At the DFT (r2SCAN) level, BaYPd2P2 in No. 164 shows an occupation n_5p per Ba atom of 6.0, an occupied Ba 5p band centre relative to EF of -13.46 eV, an occupation n_4d per Y atom of 1.9, an occupation n_4d per Pd atom of 9.3, an occupied Pd 4d band centre relative to EF of -3.26 eV and an occupation n_3p per P atom of 4.1.

At the r2SCAN+rVV10 shifted to the HSE06 gap level, Rb3K2AuBi2 in No. 166 shows a computed absorption onset relative to the band gap of 0.57 eV, a photon energy at which the direct absorption coefficient reaches 10 μm⁻¹ of 2.00 eV, a direct absorption coefficient at 589 nm of 14 per μm and a limiting efficiency of a 0.5-micrometre-thick solar cell based on the direct absorption spectrum of 17.8 %.